Task: estimate the MS2 result for Mg$_{2}$Pb$_{3}$S$_{3}$Se$_{2}$ (R3m).
Answer: conduction-band effective mass 0.31 mₑ

Task: estimate the SCAN+rVV10 result for ordered CdAl$_{0.5}$In$_{1.5}$O$_{4}$ (R-3m).
Answer: conduction-band effective mass 0.22 mₑ

Q: What does r²SCAN give for ordered Cs$_{0.25}$K$_{0.75}$AcCl$_{4}$ (R-3m)?
A: The conduction-band effective mass is 1.10 mₑ.

Task: estimate the rVV10 result for a 2D slab of aluminum chloride (R-3, no. 148) (2-layer).
Answer: conduction-band effective mass 0.76 mₑ

Q: What does rVV10 give for Br$_{6}$Ca$_{2}$Mn (C2/m) (remark: doubtful)?
A: The conduction-band effective mass is 2.07 mₑ.

Task: estimate the SCAN+rVV10 result for Tl2PbI4 (C2/m).
Answer: conduction-band effective mass 0.38 mₑ

Q: What does HISS give for IScTe (Pmmn) (remark: doubtful)?
A: The conduction-band effective mass is 0.55 mₑ.

Task: estimate the rVV10 result for a sheet of Bi4Sb2Se4Te5 (Cm) (2 layers).
Answer: conduction-band effective mass 0.10 mₑ

Task: estimate the HLE16 result for Mg8S6TeSe (I-42m).
Answer: conduction-band effective mass 0.36 mₑ

Q: What does LDA give for CaSn2S3 (I4/mmm) (remark: doubtful: the gap is so narrow that the bands may be inverted)?
A: The conduction-band effective mass is 0.09 mₑ.

Q: What does rSCAN give for ordered Sc$_{0.25}$Ga$_{0.5}$Al$_{0.25}$N (Pm)?
A: The conduction-band effective mass is 0.29 mₑ.

Task: estimate the HISS result for ordered Sn$_{0.5}$Ge$_{0.5}$Se$_{0.5}$Te$_{0.5}$ (R3m).
Answer: conduction-band effective mass 0.17 mₑ

Task: estimate the BLYP result for Zn2ZrTi2SnO10 (Cm).
Answer: conduction-band effective mass 3.97 mₑ

Task: estimate the HSEsol result for AlGaS$_{3}$ (Cmc2$_{1}$).
Answer: conduction-band effective mass 0.43 mₑ

Task: estimate the r²SCAN result for Mg$_{2}$Se$_{5}$TeZn$_{4}$ (Cm).
Answer: conduction-band effective mass 0.15 mₑ

Q: What does WC give for Al$_{2}$Ca$_{3}$O$_{6}$ (I4/mmm)?
A: The conduction-band effective mass is 0.55 mₑ.